formula & symmetry & case & functional & remark & result & measured \\
\hline
tetragonal Al$_{3}$InP$_{4}$ & No. 115 & neutral In vacancy, 64-atom cell, from the pure elements & r2SCAN+D3(BJ)-ATM & - & defect formation energy 4.53 eV & - \\
monoclinic F$_{4}$HgNa$_{2}$ & No. 12 & (001) slab, 10.2 Å film & PBEsol & - & E$_{surf}$ 0.24 J m-2 & - \\
monoclinic NiPdSn$_{4}$ & No. 14 & (001) slab, 10.2 Å film & r2SCAN & - & E$_{surf}$ 0.47 J m-2 & - \\
cubic BeS$_{4}$Zn$_{3}$ & No. 215 & - & LDA & - & Poisson's ratio ν$_{H}$ in the Hill approximation 0.294; v$_{L}$ (polycrystal) 6.083 km s⁻¹; transverse wave speed c$_{T}$ in a polycrystalline solid 3.283 km s⁻¹; Debye temperature (elastic) 422.4 K & - \\
Hg6TeSSe4 & Cm & - & PET-OMAD-S (machine-learned potential) & - & arithmetic mean of the Voigt and Reuss shear moduli 12.99 GPa; Hill Young's modulus E$_{H}$ 35.80 GPa; Γ-point frequency of the computational cell's topmost phonon branch 243.2 1/cm; Hg$_{3}$SSe$_{2}$–Hg$_{3}$TeSe$_{2}$ mixing energy (Cmc21 endmembers as reference) 4.614 meV per atom; Poisson's ratio ν$_{H}$ in the Hill approximation 0.378; v$_{L}$ (polycrystal) 2.878 km s⁻¹ & - \\
2H-S$_{2}$Ta & No. 194 & Bi incorporated on the Ta sublattice, 12.5% Bi & r2SCAN+D3(BJ) & doubtful: the cells may differ in a second way, such as a distortion that only some of them made, so their differences needn't come from the stated change & N(E) within ~0.4 eV of E$_{F}$ 0.450 states/eV per atom & - \\
cubic Co$_{3}$InN & No. 221 & - & PBEsol & - & N(E) within ~0.4 eV of E$_{F}$ 0.787 states/eV per atom; spin polarization P close to the Fermi level -36.13 %; largest local spin magnetic moment μ$_{spin}$ 0.852 Bohr magnetons & - \\
tetragonal CaF$_{8}$Sr$_{3}$ & No. 139 & Bi incorporated on the Ca sublattice, 1 in 4 & HSE06 & doubtful: the run may have ended in a false, metastable or unconverged electronic or spin state & ΔE$_{sub}$ 8.26 eV & - \\
tetragonal MoRu$_{2}$Ti$_{3}$ & No. 123 & - & r2SCAN & - & atomic volume 14.8 Å³ per atom & - \\
K2PbSeTe & P-1 & Au substituting for Pb, 1 in 6 & PBEsol & doubtful: it relaxed to a cell whose proportions differ from the given one's by over 8% & ΔE$_{sub}$ 1.01 eV & - \\
rhombohedral S$_{2}$Sb$_{2}$Te & No. 166 & isolated sheet, 1 layer & rMS-RPBEl & - & theoretical band gap E$_{g}$ 1.16 eV & - \\
CuInS2 & Pna21 & (010) surface, 3.9 Å film & HSE06 & - & electron affinity (EA) 3.62 eV & CuInS2 (chalcopyrite, I-42d): electron affinity = 4.04 eV \\
hexagonal Pd$_{2}$Sn$_{3}$ & No. 194 & (0001) slab, 19.5 Å film & HISS & - & theoretical band gap E$_{g}$ 0.00 eV & - \\
rhombohedral Cl$_{4}$HNa$_{5}$ & No. 166 & (11-20) slab, 3.9 Å film & HSE06 & - & electron affinity (EA) 1.48 eV & - \\
tetragonal Cd$_{3}$Mg$_{2}$Te$_{6}$Zn & No. 115 & neutral Mg vacancy, 24-atom cell & DD-RSH-CAM & doubtful: the moment doesn't fit the electron count, so bands are partly filled on this k-mesh & theoretical max. energy gap near E$_{F}$ 1.591 eV; theoretical ε(lowest unoccupied) − ε(highest occupied) 0.000 eV; cell spin magnetic moment 1.25 Bohr magnetons; largest local spin magnetic moment μ$_{spin}$ 0.223 Bohr magnetons & - \\
CoNa3O2 (1 0 0) surface & P42/mnm & 9.3 Å thick film & SevenNet-0 (machine-learned potential) & - & E$_{surf}$ 0.36 J m-2 & - \\
orthorhombic Ge$_{3}$Y$_{5}$ & No. 69 & neutral Ge vacancy (9-fold site), 32-atom cell, Y-rich & HSE06 & doubtful: it includes the strain energy of another functional's geometry & defect formation energy 0.88 eV & - \\
trigonal Ge$_{3}$Sn & No. 156 & neutral Sn on the Ge site (site 5 of 6), 32-atom cell & rev-vdW-DF2 & - & N(E) within ~0.4 eV of E$_{F}$ 0.185 states/eV per atom & - \\
cubic Ba$_{3}$RaTe$_{4}$ & No. 221 & - & HSEsol+SOC & - & electron effective mass 0.36 m_0 & - \\
monoclinic Ge$_{2}$PSb$_{3}$Zn$_{2}$ & No. 5 & - & r2SCAN & - & hole conductivity effective mass (directional harmonic mean) 0.088 m_0; arithmetic mean of the Voigt and Reuss shear moduli 36.04 GPa; Hill Young's modulus E$_{H}$ 89.78 GPa; ZnGeP$_{2}$–ZnGeSb$_{2}$ mixing energy (I-42d endmembers as reference) 27.05 meV per atom; Poisson's ratio ν$_{H}$ in the Hill approximation 0.245; v$_{L}$ (polycrystal) 4.467 km s⁻¹ & - \\
Sc2Pt2Se7 & Fd-3m & - & LDA & - & theoretical band gap E$_{g}$ 0.00 eV & - \\
ordered ReO3-type F$_{6}$FeZr & - & neutral Zr vacancy, 32-atom cell & HSE06 & - & N(E) within ~0.4 eV of E$_{F}$ 0.055 states/eV per atom; spin polarization P close to the Fermi level -24.31 %; cell spin magnetic moment 20 Bohr magnetons; largest local spin magnetic moment μ$_{spin}$ 4.344 Bohr magnetons & - \\
monoclinic AuMgRbTe$_{2}$ & No. 12 & neutral Rb vacancy, 30-atom cell, from the pure elements & r2SCAN & - & defect formation energy 3.24 eV & - \\
triclinic CNiO$_{5}$ & No. 1 & isolated sheet, 1 layer & r2SCAN+rVV10 & doubtful: the run may have ended in a false, metastable or unconverged electronic or spin state & ionization potential 6.65 eV & - \\